[r²SCAN (VASP)] SiC (F-43m), C-site O at the (111) ISF, in the q = 0 charge state (remark: the charge may not stay on the guest): relaxation volume far from the fault = 0.3 Å^3
[DFT-HSE06] hexagonal GaN, fluorine-zinc pair (F_i–Zn_Ga), lowest formation energy configuration for each q (remark: not checked against measurements): relaxation volume of the defect with charge -1, electron chemical potential at the VBM = 11.8 Å^3, relaxation volume (charge state -1, electron reservoir at the CBM) = 5.7 Å^3, change in formation energy per unit tensile biaxial strain in the (001) plane for charge state -1 with the Fermi level at the valence band maximum = -144 meV/%, strain derivative of the defect formation energy for uniaxial stress along [100] (tensile strain positive), charge state -1, EF at the VBM, minimum over defect orientations = -54 meV/%, max. dE_f/dε over orientations (uniaxial stress ∥ [100], tensile ε > 0, q = -1, EF = E_VBM) = -46 meV/%
[DFT-HSE06] baddeleyite-type HfO2, tungsten-tin pair (W_Hf–Sn_Hf), lowest formation energy configuration for each q (remark: not checked against measurements): relaxation volume ΔV_rel of the 0 charge state = -2.8 Å^3
[DFT-HSE06] diamond cubic Si (Fd-3m), cobalt-carbon pair (Co_i–C_Si), lowest formation energy configuration for each q (remark: the pair may not be bound): relaxation volume of the defect with charge +1, electron chemical potential at the VBM = -19.4 Å^3, relaxation volume (charge state +1, electron reservoir at the CBM) = -22.2 Å^3, lowest (most negative or least positive) strain derivative of the formation energy among defect orientations, (001) biaxial tension, charge state +1, Fermi level at the valence band maximum = 145 meV/%, biaxial strain coefficient of the defect formation energy ((001) plane, tensile positive), highest value over all orientations, charge state +1, Fermi energy at the valence-band edge = 157 meV/%, strain derivative of the defect formation energy for uniaxial stress along [110] (tensile strain positive), charge state +1, EF at the VBM, minimum over defect orientations = 68 meV/%, max. dE_f/dε over orientations (uniaxial stress ∥ [110], tensile ε > 0, q = +1, EF = E_VBM) = 74 meV/%
[DFT-r2SCAN] C (Fd-3m), Mo on C's site, in its lowest form at each charge: relaxation volume ΔV_rel of the 0 charge state = 14.5 Å^3, formation energy sensitivity to equibiaxial tensile strain in the (001) plane for the defect with charge 0, ∂E_form/∂ε = -729 meV/%, slope of defect formation energy vs. axial tensile strain, uniaxial stress in the [110] direction, q = 0 = -360 meV/%
[DFT-r2SCAN] HfZrO4 (Pc), Ga on Hf's site next to Y on Zr's site, an ordered alloy, in its lowest form at each charge (remark: not checked against measurements): relaxation volume ΔV_rel of the 0 charge state = 8.6 Å^3, formation energy sensitivity to equibiaxial tensile strain in the (001) plane for the defect with charge 0, ∂E_form/∂ε = -118 meV/%, slope of defect formation energy vs. axial tensile strain, uniaxial stress in the [100] direction, q = 0 = 11 meV/%
[DFT-r2SCAN] alpha-Al2O3 (R-3c), lanthanum-lanthanum pair (La_Al–La_Al), lowest formation energy configuration for each q (remark: not checked against measurements): relaxation volume of the defect with charge -1, electron chemical potential at the VBM = 39.0 Å^3, relaxation volume (charge state -1, electron reservoir at the CBM) = 31.0 Å^3